- aluminum (110) surface, bare before adsorption, with 4.4 × 10¹⁴ N atoms/cm² adsorbed, 0.90 nm² supercell: r²SCAN+rVV10 (remark: a rebuilt layer, which a real surface needn't reach; from a provisional projection) mean ICOHP of the intact back bonds to Al before the modification (surface Al bonded to 1 N of the added atoms) -1.86 eV, mean ICOHP of the intact back bonds to Al after the modification (surface Al bonded to 1 N of the added atoms) -1.56 eV
- initially bare AlN(10-10), after adsorbing 13.0 H per nm², 0.93 nm² cell: r²SCAN+rVV10 (remark: from a provisional projection) mean ICOHP of the intact back bonds to Al before the modification (surface N bonded to 1 H of the added atoms) -6.81 eV, mean ICOHP of the intact back bonds to Al after the modification (surface N bonded to 1 H of the added atoms) -5.46 eV
- NiAl(110) slab, initially bare, with H surface coverage of 4.3 atoms per square nanometre, 0.92 nm² supercell: r²SCAN+rVV10 (remark: from a provisional projection) mean ICOHP of the intact back bonds to Al before the modification (surface Ni bonded to 1 H of the added atoms) -1.56 eV, mean ICOHP of the intact back bonds to Al after the modification (surface Ni bonded to 1 H of the added atoms) -1.44 eV
- initially bare α-Al2O3(0001), after adsorbing 5.1 HF per nm², 1.37 nm² cell: r²SCAN+rVV10 (remark: a rebuilt layer, which a real surface needn't reach; from a provisional projection) mean ICOHP of the intact back bonds to Al before the modification (lifted surface O bonded to 1 H of the added atoms) -6.94 eV, mean ICOHP of the intact back bonds to Al after the modification (lifted surface O bonded to 1 H of the added atoms) -6.18 eV
- RuAl(110) slab, initially bare, with Br surface coverage of 8.0 atoms per square nanometre, 1.00 nm² supercell: r²SCAN+rVV10 (remark: from a provisional projection; r2SCAN+rVV10's magnetism here may be an artefact) mean ICOHP of the intact back bonds to Al before the modification (surface Ru bonded to 2 Br of the added atoms) -1.94 eV, mean ICOHP of the intact back bonds to Al after the modification (surface Ru bonded to 2 Br of the added atoms) -1.68 eV